DFT results

HfCl4 adsorbed on bare α-Al2O3(1-102), coverage 0.82 per nm², intact | HSE06-D3//r2SCAN+rVV10 (remark: not checked against measurements) | E_ads (negative for stable adsorption): -3.96 eV
adsorbed CuCl on the aluminum-terminated (001) surface of θ-phase CuAl2 precovered by 5.5 chlorine atoms per square nanometer, slab cell with a surface area of 1.46 nm² | RPBE//rev-vdW-DF2 (remark: the same calculation in rev-vdW-DF2 missed its lab check on clean surfaces; the layer rearranges into a higher form than its reference, and a lower one may exist) | adsorption energy (negative values indicate binding): -1.84 eV
SiH2(NHtBu)2 adsorbed on bare monoclinic ZrO2(-111), associative (non-dissociative) adsorption at 0.75 nm⁻² | RPBE-D3//r2SCAN+rVV10 (remark: not checked against measurements) | E_ads (negative for stable adsorption): -1.95 eV
Al(C2H5)2I on Al-terminated γ-TiAl(110) | optB88-vdW//rev-vdW-DF2 (remark: the same calculation in rev-vdW-DF2 missed its lab check; some starts fell apart, so it may be short-lived) | adsorption energy (negative values indicate binding): -1.48 eV | E_f (vs. Al(s), CH4(g), HI(g), H2(g)): 0.14 eV